DFT results

Task: estimate the SCAN result for SrGeTeS6 [P-31m] (remark: doubtful: it includes the strain energy of another functional's geometry).
Answer: energy relative to the P312 order 77.90 meV/atom

Q: What does rSCAN give for Ta6CN2 [P-31c] (remark: doubtful: it includes the strain energy of another functional's geometry)?
A: The energy relative to the P312 order is 0.179 meV/atom.